AcNiSb [F-43m] | r2SCAN meta-GGA | net magnetization 0.00 μB/atom
ZnGeSiO5 [R3m] | r2SCAN meta-GGA | net magnetization 0.00 μB/atom
MnRhO2(SeO3) [P-1] | r2SCAN+U+rVV10 | net magnetization 0.00 μB/atom
tetragonal KSr₅Ti₄V₂N₁₂ [#99] | r2SCAN meta-GGA | net magnetization 0.00 μB/atom
tetragonal KAsN₂ [#122] | r2SCAN meta-GGA | net magnetization 0.00 μB/atom
orthorhombic InAlN₂ [#26] | r2SCAN meta-GGA | net magnetization 0.00 μB/atom
ThGe [Fm-3m] | r2SCAN+rVV10 | net magnetization 0.00 μB/atom
monoclinic BaGa₅Si₃ [#6] | r2SCAN meta-GGA | net magnetization 0.00 μB/atom
orthorhombic Ti₄CO₂ [#62] | r2SCAN+rVV10 | net magnetization 0.00 μB/atom
delafossite AgAlO2 [R-3m] | r2SCAN meta-GGA | net magnetization 0.00 μB/atom
orthorhombic Sr₃VO₅ [#62] | r2SCAN+U | net magnetization 0.00 μB/atom
CaVO3F [P21/m] | r2SCAN meta-GGA | net magnetization 0.00 μB/atom